With r²SCAN, we obtain for RhCu7Al6 in R-3m a bulk modulus B_0 of 151 GPa.
With r²SCAN, we obtain for Nd9Pt26B10 in I4/mmm a ρ of 14.65 g/cc, an energy relative to the most stable decomposition products of 37 meV/atom and an electronic density of states at the Fermi level N(E_F) of 0.24 per eV per atom.
Calculations on TiS in P-6m2 with r²SCAN yield a shear elastic modulus of 107 GPa and an elastic modulus of 259 GPa.
Calculations on Ta17Se3S4 in C2/m with r2SCAN+rVV10 yield an average volume per atom of 17.7 Å³ per atom.
With r²SCAN, we obtain for YBiSc2(BO3)4 in P1 a self-trapping energy E_ST for electrons of 1.31 eV, a self-trapped electron level depth of 2.99 eV and an electron self-trapping energy at a metal or metalloid site of 1.31 eV.
Calculations on the (114) surface of TiFeSb in P42/mmc with r²SCAN yield a work function Φ of 4.19 eV.
Calculations on Ba2HoGaSe5 in Cmc21 with HSE06 yield a formation energy from the elements of -1.86 eV per atom.
With r2SCAN+rVV10, we obtain for a (101)-oriented surface of Hg2SnS4 in I-4 (remark: may be polar) a surface energy σ of 0.54 J m-2.
With DD-r2SCANH with spin-orbit coupling, we obtain for GaP6N11 in Cm a calculated band gap of 3.91 eV.
With r²SCAN, we obtain for thallium tungstate in C2 a ρ of 7.90 g/cc, an energy relative to the most stable decomposition products of -36 meV/atom and a cohesive energy E_c of 5.12 eV per atom. When Tl2WO4 (hexagonal) is measured, the density is 7.854 g/cm³.
Calculations on Zr2MnGe2 in P4/mbm with r²SCAN yield a ρ of 7.06 g/cc, an energy relative to the most stable decomposition products of 73 meV/atom, a cohesive energy E_c of 5.18 eV per atom and an electronic density of states at the Fermi level N(E_F) of 0.62 per eV per atom.
With r²SCAN, we obtain for a (111)-oriented surface of LiRuAl2 in Fm-3m a surface energy σ of 1.37 J m-2.